DFT results

- InCuPbS$_{3}$ in Cmcm: r2SCAN meta-GGA (remark: doubtful) electron effective mass 0.34 m_e
- TeO$_{3}$ (tellurium trioxide) in Ama2: r2SCAN+rVV10 electron effective mass 0.51 m_e